Simulation summary

Crystal; Space group; System; measured; Theory; Result
TaAs; P63/mmc; -; -; SCAN; "DOS within ~0.2 eV of E_F 0.483 states/eV per atom; mean Fermi velocity ⟨v_F⟩ 5.190 10⁵ m/s"
Nb5Cd; Cmmm; -; -; optB88-vdW; DOS within ~0.2 eV of E_F 0.945 states/eV per atom
MoW2Ge2Si4; Fmm2; shear strain of +4.5% between the [001] and [100] directions; -; DFT (PBEsol); "DOS within ~0.2 eV of E_F 0.149 states/eV per atom; E_strain 12.19 meV per atom; shear stress τ 6.174 GPa"
orthorhombic CrB; -; -; -; hybrid DFT (HSE06); "DOS within ~0.2 eV of E_F 0.414 states/eV per atom; mean Fermi velocity ⟨v_F⟩ 4.893 10⁵ m/s"
SnZnSr; P-6m2; constrained to the SrAgSn lattice; -; DFT-LDA; DOS within ~0.2 eV of E_F 0.516 states/eV per atom
Cu2MgCaAs2; P-3m1; constrained to the CaMgCu2P2 lattice; -; optPBE-vdW; DOS within ~0.2 eV of E_F 0.070 states/eV per atom
Cu2AlRh; Pmm2; (001) biaxial strain, ε = -2%; -; DFT (PBEsol); "DOS within ~0.2 eV of E_F 0.404 states/eV per atom; E_strain 9.718 meV per atom; average of the two in-plane principal stresses (tension taken as positive) -6.143 GPa"
FePd3; P63/mmc; -; FePd3 (Cu3Au type, Pm-3m): ordered moment 2.86 μB (for Fe); DFT (r2SCAN); "DOS within ~0.2 eV of E_F 0.488 states/eV per atom; electron spin polarization in an energy window around E_F -40.40 %; largest atomic spin magnetic moment 3.499 Bohr magnetons"
AlIrBa2; R3m; -; -; DFT-LDA; "DOS within ~0.2 eV of E_F 0.919 states/eV per atom; mean Fermi velocity ⟨v_F⟩ 2.406 10⁵ m/s"
Nb3ScC2P2; P3m1; under uniaxial strain of +1% in the [1-100] direction; -; HISS; "DOS within ~0.2 eV of E_F 0.174 states/eV per atom; E_strain 1.159 meV per atom; uniaxial stress (tension positive) 2.924 GPa"
Sn2CoFe4; R-3m; pressurized to 3 GPa; -; DFT (PBEsol); "DOS within ~0.2 eV of E_F 0.653 states/eV per atom; electron spin polarization in an energy window around E_F -9.29 %; largest atomic spin magnetic moment 2.402 Bohr magnetons"
Sn6InCu; R-3; under uniaxial strain of -1.2% in the [1-100] direction; -; DFT (PBEsol); "DOS within ~0.2 eV of E_F 0.477 states/eV per atom; E_strain 0.246 meV per atom; uniaxial stress (tension positive) -0.377 GPa"